{"formula": "SrMgTi₂O₆", "sg": "Fm3̄m, no. 225", "xc": "LDA+U", "ε∞ (isotropic average)": 5.755, "directionally averaged long-wavelength refractive index": 2.399, "double refraction (ne − no)": 0.000}
{"formula": "Ca4AuCu", "sg": "I422", "case": "-1% biaxial strain in the (001) plane", "xc": "DFT-PBEsol", "electronic DOS in a window of about ±0.2 eV centered on the Fermi energy [states/eV per atom]": 0.726, "total energy per atom referenced to zero strain [meV/atom]": 1.296, "mean in-plane stress (negative in compression) [GPa]": -0.762}
{"formula": "Heusler Co2MnGa", "sg": "Fm-3m", "case": "+2% biaxial strain in the (111) plane, other dimensions held", "xc": "DFT (r2SCAN)", "lowest q = 0 optical phonon frequency ν_opt (minus sign if imaginary) [cm⁻¹]": 195.3}
{"formula": "Cd2Fe3Si", "sg": "R-3m", "case": "+2.4% biaxial strain in the (0001) plane", "xc": "vdW-DF-cx", "magnetization M [μB per atom]": 1.01}
{"formula": "CdZn3Se2STe", "sg": "Cm", "xc": "hybrid DFT (HSE06)", "formation enthalpy [eV atom⁻¹]": -0.74}
{"formula": "MgScNi₄", "sg": "F4̄3m, no. 216", "xc": "rMS-RPBEl", "atomic volume [Å3/atom]": 13.2}
{"formula": "KAgGa₂S₄", "sg": "I4̄2m, no. 121", "xc": "DFT-PBEsol", "remark": "without LO-TO splitting", "maximum zone-center phonon frequency (no LO-TO splitting) [cm⁻¹]": 346}
{"formula": "B4 ZnO", "case": "-2.25% biaxial strain in the (10-10) plane", "xc": "DFT-PBEsol", "total energy per atom referenced to zero strain [meV/atom]": 6.714, "mean in-plane stress (negative in compression) [GPa]": -3.996}
{"formula": "YPd₂Cd", "sg": "P6₃/mmc, no. 194", "case": "at 9 GPa", "xc": "DFT (r2SCAN)", "atomic volume [Å3/atom]": 18.6}
{"formula": "ordered InP₀.₅As₀.₅", "sg": "P2₁/m, no. 11", "xc": "DFT (LDA)", "remark": "doubtful: the gap is so narrow that the bands may be inverted", "hole effective mass mh* harmonically averaged over directions [m_0]": 0.089}
{"formula": "BaSr₂CaTe₄", "sg": "P2/m, no. 10", "case": "+0.5% biaxial strain in the (100) plane", "xc": "DFT (r2SCAN)", "calculated energy band gap [eV]": 2.04}
{"formula": "YPtAg", "sg": "Cmcm", "xc": "r²SCAN+rVV10", "electronic DOS in a window of about ±0.2 eV centered on the Fermi energy [states/eV per atom]": 0.420}
{"formula": "CsTlGeCl₅Br", "sg": "Imm2, no. 44", "xc": "DFT (LDA)", "atomic volume [Å3/atom]": 25.5}
{"formula": "Nb₄V₂CN₅", "sg": "P3m1, no. 156", "xc": "PET-OMAD-S (machine-learned potential)", "polycrystalline shear modulus in the Voigt-Reuss-Hill approximation [GPa]": 165.9, "aggregate Young's modulus Y (VRH) [GPa]": 421.1, "elastic modulus C11 [GPa]": 533.1, "elastic modulus C12 [GPa]": 194.0, "elastic modulus C13 [GPa]": 173.9, "elastic modulus C33 [GPa]": 585.4}
{"formula": "SnPtS₂Se₂", "sg": "C2/m, no. 12", "case": "-0.8% uniaxial strain along [001]", "xc": "r²SCAN+D3(BJ)", "total energy per atom referenced to zero strain [meV/atom]": 0.628, "tension-positive uniaxial stress [GPa]": -1.044}
{"formula": "N₄IBr₃Cl₄", "sg": "P1̄, no. 2", "xc": "HSE06+D3(BJ)", "formation enthalpy [eV atom⁻¹]": -0.18}
{"formula": "Na₂BaSrSb₂", "sg": "P4̄m2, no. 115", "xc": "N12", "Debye temperature from elastic constants [K]": 168.0}
{"formula": "MgPrZn", "sg": "P6̄2m, no. 189", "xc": "r²SCAN+SOC", "electronic DOS in a window of about ±0.2 eV centered on the Fermi energy [states/eV per atom]": 1.134, "largest local spin magnetic moment μ_spin [μB]": 2.131, "highest atom-resolved orbital moment mL in absolute value [μB]": 0.449}
{"formula": "Rh₃P₃ICl₅", "sg": "P31m, no. 157", "xc": "M08-HX", "calculated energy band gap [eV]": 4.89}
{"formula": "YGaCO", "sg": "R-3m", "xc": "DFT-PBEsol", "hole effective mass mh* harmonically averaged over directions [m_0]": 0.292, "polycrystalline shear modulus in the Voigt-Reuss-Hill approximation [GPa]": 98.00, "aggregate Young's modulus Y (VRH) [GPa]": 243.4, "elastic modulus C11 [GPa]": 311.1, "elastic modulus C12 [GPa]": 77.40}
{"formula": "In₂Ga₂Sb₃As", "sg": "P3m1, no. 156", "xc": "r²SCAN+D4", "formation enthalpy [eV atom⁻¹]": -0.18}
{"formula": "Rb₃YCl₆", "sg": "R3̄, no. 148", "xc": "hybrid DFT (HSE06)", "bulk elastic modulus [GPa]": 14}
{"formula": "Mg₅CdPt₄Au₂", "sg": "I4/mmm, no. 139", "case": "at 15 GPa", "xc": "hybrid DFT (HSE06)", "remark": "doubtful", "electronic DOS in a window of about ±0.4 eV centered on the Fermi energy [states/eV per atom]": 0.192}
{"formula": "Mg₂Zn₄Se₃Te₃", "sg": "P3m1, no. 156", "case": "on the lattice of Cd2Zn4Se3Te3", "xc": "PBE0", "calculated energy band gap [eV]": 2.19}
{"formula": "Na₂PbI₄", "sg": "Cmmm, no. 65", "case": "+2.4% biaxial strain in the (001) plane, other dimensions held", "xc": "hybrid DFT (HSE06)", "calculated energy band gap [eV]": 3.69}
{"formula": "rutile SnO₂", "sg": "P4₂/mnm, no. 136", "case": "+2.4% uniaxial strain along [100], other dimensions held", "xc": "TASK", "calculated smallest direct gap [eV]": 2.464, "measured": "unstrained SnO2 (tetragonal, P42/mnm): band gap = 3.6 eV"}
{"formula": "TaIr₂Cu", "sg": "I4/mmm, no. 139", "xc": "DFT (r2SCAN)", "atomic volume [Å3/atom]": 14.4}
{"formula": "V₅Ni", "sg": "P2/m, no. 10", "case": "+1% biaxial strain in the (001) plane", "xc": "DFT (r2SCAN)", "remark": "without LO-TO splitting", "maximum zone-center phonon frequency (no LO-TO splitting) [cm⁻¹]": 302}
{"formula": "α-MnSe", "xc": "DFT (LDA)", "remark": "not the ground state", "electronic DOS in a window of about ±0.2 eV centered on the Fermi energy [states/eV per atom]": 0.753, "mean carrier speed at the Fermi energy [10⁵ m/s]": 5.419, "spin polarization near the Fermi level [%]": -35.24, "largest local spin magnetic moment μ_spin [μB]": 3.552}
{"formula": "PbSi₅", "sg": "C2/m, no. 12", "case": "+1.2% biaxial strain in the (001) plane", "xc": "hybrid DFT (HSE06)", "calculated smallest direct gap [eV]": 0.641, "total energy per atom referenced to zero strain [meV/atom]": 3.630, "mean in-plane stress (negative in compression) [GPa]": 2.100}
{"formula": "Rb₂SnHg₂Te₄", "sg": "C2/m, no. 12", "xc": "PET-OMAD-S (machine-learned potential)", "remark": "without LO-TO splitting", "maximum zone-center phonon frequency (no LO-TO splitting) [cm⁻¹]": 141}
{"formula": "AuBiIn", "sg": "F-43m", "xc": "DFT (r2SCAN)", "volumetric mass density [g/cc]": 10.81, "average nearest-neighbor distance [angstrom]": 2.962, "cell length a [angstrom]": 6.841, "average Bi-site bond length (4 nearest neighbors) [angstrom]": 2.962}